## slab model of the orthorhombic Pca21 Hf0.5Zr0.5O2 (010) surface (free-standing, 2 cation layers), polarization along c, alternating Hf and Zr planes, in-plane cell relaxed, area taken as cut, unpassivated
r2SCAN+rVV10 results
remark: not checked against measurements; the film left that phase as it relaxed, and what it became depends on the search; rough
triplet energy relative to the singlet: 5.9 eV